Simulation summary

crystal & case & theory & remark & log10 of the uptake rate ratio of W(110) to Si$_{3}$N$_{4}$ at 150 °C & log10 of the uptake rate ratio of W(110) to Si$_{3}$N$_{4}$ at 250 °C & log10 of the uptake rate ratio of W(110) to Si$_{3}$N$_{4}$ at 350 °C \\
\hline
W(110) (bare) against a-Si$_{3}$N$_{4}$ terminated by NH$_{2}$ at 4.3 per nm² and NH at 4.3 per nm² & initial uptake of HfCl4 after the inhibitor trimethoxy(phenyl)silane (100 Pa; a layer with a one-molecule gap in each cell wherever it stays), precursor pressure of 10 Pa & transition-state theory on r2SCAN+rVV10 (no better than guessing on published processes) & this method missed its lab check on sticking probabilities; first steps on ideal surfaces, not a film's selectivity; one patch of a glass that a learned potential made; the slab has a lower form; this approach missed its lab check on selectivity; uptake on Si3N4 may be too high; uptake on W(110) may be too high & 0.0 & 0.0 & 0.0 \\